With DFT (PBE), we obtain for orthorhombic ordered Ta0.5Nb0.5VN2 (No. 25) (remark: doubtful) a density of states within about 0.2 eV of the Fermi energy of 0.124 states/eV per atom. Calculations on rhombohedral ordered Cd0.5Zn0.5Se0.5Te0.5 (No. 160) (uniaxial [1-100] strain of +1.5%) with HSE06@PBE yield a calculated band gap of 1.5 eV. With HSE06@PBE, we obtain for rhombohedral tellurium trioxide (No. 167) a calculated Eg^dir of 2.697 eV. With rev-vdW-DF2, we obtain for hexagonal indium nitride (No. 194) an arithmetic mean of the Voigt and Reuss shear moduli of 32.44 GPa, an isotropic Young's modulus in the Voigt–Reuss–Hill (VRH) scheme of 90.72 GPa, a total energy per atom referenced to the wurtzite (B4) structure of 344.2 meV per atom and an isotropic Poisson ratio (VRH) of 0.398.